Computed values

* Co2PtNi2 (I4/mmm), (110) surface, 3.6 Å film: HSE03 (remark: doubtful: it includes the strain energy of another functional's geometry) γ_surf 1.5 J m-2
* YZrSb (I4/mmm), gallium substituting for antimony (Ga_{Sb}), 1-in-10 replacement: PET-OMat-S (machine-learned potential) substitution energy E_sub 1.2 eV
* YAsO (Cm), chlorine substituting for oxygen (Cl_{O}), 1-in-10 replacement: DFT (PBEsol) average DOS within approximately ±0.4 eV of the Fermi level 0.162 states/eV per atom
* La2YLuO6 (R3), neutral yttrium on the lanthanum site (Y_{La}) (site 1 of 2), 30-atom host supercell, chemical potentials taken from the elemental phases: r²SCAN+D3(BJ)-ATM defect formation energy -0.4 eV
* KCr3S5 (C2/m): DFT-LDA (remark: not the ground state) largest single-site spin moment (m_max) 3.240 μ_B
* AgIn8(100) slab (I4/mmm), t_film = 14.7 Å: r2SCAN meta-GGA (remark: doubtful) average DOS within approximately ±0.2 eV of the Fermi level 0.402 states/eV per atom
* BaTiBi3(10-10) slab (P63/mmc), t_film = 13.0 Å: r2SCAN meta-GGA γ_surf 0.3 J m-2
* ordered Hg0.25Zn0.75Se0.5Te0.5 (R3m): MACE-MPA-0 (machine-learned potential) elastic stiffness constant C44 15.92 GPa, ν (Hill average) 0.319
* TiWN(110) slab (I41md), t_film = 6.0 Å: r2SCAN meta-GGA mean nearest-neighbor separation 1.975 Å, extent of the slab's atomic coordinates along the surface normal 4.593 Å, shortest interatomic distance 1.873 Å
* yttrium fluoroselenide (P21/m), antimony substituting for selenium (Sb_{Se}) (site 4 of 4), 1-in-16 replacement: DFT (PBEsol) calculated energy gap between occupied and unoccupied states 0.000 eV
* FePd5(010) slab (Cmmm), t_film = 5.7 Å: DFT (PBEsol) total magnetic moment per atom 0.8 Bohr magnetons per atom
* Fe6AlSn (P4/mmm), neutral tin vacancy (V_{Sn}), 32-atom host supercell, chemical potentials taken from the elemental phases: PET-OMat-S (machine-learned potential) defect formation energy 1.5 eV
* ordered BeSe0.5Te0.5 (I-42d): HSE06 hybrid DFT cell volume per atom 20 A^3/atom
* ordered CsK0.5Rb0.5TeSe2 (Cm): PET-OMAD-S (machine-learned potential) bulk modulus B 18 GPa
* Hf4MoPd (P4/mmm), (110) surface, 9.4 Å film: r2SCAN meta-GGA average DOS within approximately ±0.2 eV of the Fermi level 1.108 states/eV per atom
* ordered TiAgCuAl0.75Ga0.25 (P-43m): DFT (PBEsol) cell volume per atom 15 A^3/atom